Simulation summary

When MgSn2O3 in R-3 is calculated with r2SCAN, the magnetic moment is 0.00 μ_B/atom.
When NbRh$_{48}$W$_{15}$ in Fmm2 is calculated with r2SCAN, the magnetic moment is 0.00 μ_B/atom.
We ran r2SCAN on AlCa$_3$Na$_3$P$_4$ in P6$_3$mc and found that its magnetic moment is 0.00 μ_B/atom.
When PbHf24Ge7O64 in P-42m is calculated with r2SCAN, the magnetic moment is 0.00 μ_B/atom.
When Ni$_2$P$_4$Sr in Fddd is calculated with r2SCAN, the magnetic moment is 0.00 μ_B/atom.
We ran r2SCAN+rVV10 on MgSe$_4$Sr$_3$ in P4/mmm and found that its magnetic moment is 0.00 μ_B/atom.
When CoCu$_8$O$_{32}$V$_7$ in Fmm2 is calculated with r2SCAN+U+rVV10, the magnetic moment is 0.00 μ_B/atom.
We ran r2SCAN on IrTe$_{31}$Zr$_{32}$ in Cm (remark: the magnetic order is undecided) and found that its magnetic moment is 0.01 μ_B/atom.
When BiPd$_2$Tb$_5$ in I4/mcm is calculated with r2SCAN (remark: 4f moments left out), the magnetic moment is 0.00 μ_B/atom.
When GaVO2 in C2/m is calculated with r2SCAN+U, the magnetic moment is 0.00 μ_B/atom.
We ran r2SCAN on Dy$_3$O$_{12}$Sb$_5$ in I-43m (remark: 4f moments left out) and found that its magnetic moment is 0.00 μ_B/atom.
We ran r2SCAN on In$_2$MgN$_4$Sn in I-42m and found that its magnetic moment is 0.00 μ_B/atom.
When GaK$_2$NaP$_2$ in Ibam is calculated with HSE06, the magnetic moment is 0.00 μ_B/atom.
We ran r2SCAN+rVV10 on Na$_2$S$_3$Zn$_2$ in P2$_1$/c and found that its magnetic moment is 0.00 μ_B/atom.
When Sc$_5$Sn$_4$ in Pnma is calculated with r2SCAN, the magnetic moment is 0.00 μ_B/atom.
We ran r2SCAN on Fe15Pt40Bi in P1 and found that its magnetic moment is 1.13 μ_B/atom.
We ran r2SCAN+U on LaMoO$_4$ in C2/c and found that its magnetic moment is 0.00 μ_B/atom.
When Al$_2$Mg$_3$N$_4$ in C2/c is calculated with r2SCANh, the magnetic moment is 0.00 μ_B/atom.
We ran r2SCAN on Sc$_2$CH$_2$ in P-3m1 and found that its magnetic moment is 0.00 μ_B/atom.
When Nd$_2$PtSi$_2$ in C2/m is calculated with r2SCAN (remark: 4f moments left out), the magnetic moment is 0.00 μ_B/atom.
We ran r2SCAN on BeCu$_4$Tm in R3m (remark: 4f moments left out) and found that its magnetic moment is 0.00 μ_B/atom.
When GeLiO$_5$Ta in P2$_1$/c is calculated with r2SCAN, the magnetic moment is 0.00 μ_B/atom.
We ran r2SCAN on Mg$_2$Pt in I4/mcm and found that its magnetic moment is 0.00 μ_B/atom.
When RbBaP in P4/nmm is calculated with HSE06, the magnetic moment is 0.00 μ_B/atom.